At the a mean-field microkinetic model on optB88-vdW//rev-vdW-DF2 (worse than guessing on published processes) level, thermal atomic layer deposition of Mo on Mo(110) from MoF₅ and CH₃CH(CH₃)OH, with MoF₅ dosed first (doses: 10 Pa for 2 s then 100 Pa for 10 s, with 5 s purges) (remark: this model missed its lab check; no growth of Mo, with solid MoF3 favoured; that may be false, as this functional puts deposition too far uphill) shows a net per-cycle Mo growth at 200 °C of 0.00 atoms/nm², a net per-cycle Mo growth at 300 °C of 0.00 atoms/nm² and a net per-cycle Mo growth at 400 °C of 0.00 atoms/nm².